Calculated properties

Compound & System & Theory & Remark & Forward barrier E$_{a}$,fwd, referenced to the adsorbed reactant [eV] \\
\hline
the reaction RuO(dmbd)* → Ru(dmbd)* + O* on Ru(10-11) & dmbd: 2,3-dimethylbutadiene & r²SCAN+rVV10//rev-vdW-DF2 & the same calculation in rev-vdW-DF2 missed its lab check & 0.04 \\
AlHI* → AlI* + H* on the Al-terminated Ni$_{2}$Al$_{3}$(10$\bar{1}$1) surface & - & optB88-vdW//rev-vdW-DF2 & the same calculation in rev-vdW-DF2 missed its lab check & 0.30 \\
SiBr$_{2}$N(CH$_{3}$)$_{2}$* → N(CH$_{3}$)$_{2}$* + SiBr$_{2}$* on the Sc/Si-terminated ScSi(010) surface (lattice parameters c < a < b) & - & r²SCAN+rVV10//rev-vdW-DF2 & the same calculation in rev-vdW-DF2 missed its lab check; only an estimate, as no saddle converged; further bonds break past the saddle & 0.74 \\
reaction Al(CH3CH(CH2)CH3)(Cp)* → Al(Cp)* + CH3CH(CH2)CH3* on Al/Cu-terminated θ-CuAl2(101) & - & r²SCAN+rVV10//rev-vdW-DF2 & the same calculation in rev-vdW-DF2 missed its lab check & 0.73 \\
decomposition of surface-bound Ir(CH$_{2}$CHCH$_{2}$)$_{3}$ to surface-bound Ir(CH$_{2}$CHCH$_{2}$)$_{2}$(CH$_{2}$CCH$_{2}$) and H on Ir(111) with 5.6 coadsorbed NH per nm² & 1.61 nm² cell & rev-vdW-DF2 & this method missed its lab check on clean surfaces' barriers; the layer has a lower arrangement that the search missed; the search may have missed a lower arrangement of the layer & 0.88 \\
reaction AlH(CH3)2* → Al(CH3)2* + H* on Al-terminated γ-TiAl(110) precovered with 8.8 Cl per nm² & 1.37 nm² cell & rev-vdW-DF2 & this method missed its lab check on clean surfaces' barriers; the surface itself rearranges; the layer rearranges into a lower form than its reference; it may split as it lands; the layer has a lower arrangement that the search missed; counts from the reactant's rearranged layer; the top may be too high, as its layer is in a higher form than the reactant's; the search may have missed a lower arrangement of the layer; may include a further rebuilding of the surface; the layer is metastable & 0.60 \\
loss of CH$_{3}$ from adsorbed Al(CH$_{3}$)$_{3}$, giving Al(CH$_{3}$)$_{2}$* and CH$_{3}$*, on Al-terminated RuAl(100) already carrying 1.9 PF$_{3}$ per nm² & 1.07 nm² cell & rev-vdW-DF2 & this method missed its lab check on clean surfaces' barriers; an adsorbed state may be short-lived & 0.75 \\
splitting of surface-bound SiI$_{2}$N(C(CH$_{3}$)(NCH$_{3}$))(CH$_{3}$) into surface-bound SiIN(C(CH$_{3}$)(NCH$_{3}$))(CH$_{3}$) and one iodine adatom on the CoSi$_{2}$(110) face terminated by both cobalt and silicon & - & optB88-vdW//rev-vdW-DF2 & the same calculation in rev-vdW-DF2 missed its lab check & 0.28 \\